SbB3P2As2 (space group P3m1), on the lattice of AlB3P2As2; SevenNet-l3i5 (machine-learned potential) (remark: doubtful: it relaxed to a cell whose proportions differ from the given one's by over 8%); lowest Γ-point phonon frequency excluding acoustic modes (imaginary reported as negative): 17.43 cm^-1
FrLuO₂ (space group P6₃/mmc, #194); HSE06; lowest Γ-point phonon frequency excluding acoustic modes (imaginary reported as negative): 32.13 cm^-1
CeZn₂GaAl (space group Imm2, #44); PET-OMat-S (machine-learned potential); lowest Γ-point phonon frequency excluding acoustic modes (imaginary reported as negative): 66.29 cm^-1
PdIn₂ (space group I4/mcm, #140), (100) plane strained biaxially by +0.8%; MACE-MPA-0 (machine-learned potential); lowest Γ-point phonon frequency excluding acoustic modes (imaginary reported as negative): 64.53 cm^-1
AgIn₂AsSe₂ (space group I4̄m2, #119); PBEsol; lowest Γ-point phonon frequency excluding acoustic modes (imaginary reported as negative): 30.59 cm^-1
PtRhB₂ (space group I4̄m2, #119), under an applied pressure of 1.5 GPa; r²SCAN; lowest Γ-point phonon frequency excluding acoustic modes (imaginary reported as negative): 120.2 cm^-1
Pb6CdSTe6 (space group R3m); r²SCAN; lowest Γ-point phonon frequency excluding acoustic modes (imaginary reported as negative): 12.97 cm^-1
PbZn₄SSe₄ (space group R3m, #160), at the lattice parameters of CdZn₄SSe₄; PBEsol; lowest Γ-point phonon frequency excluding acoustic modes (imaginary reported as negative): -29.72 cm^-1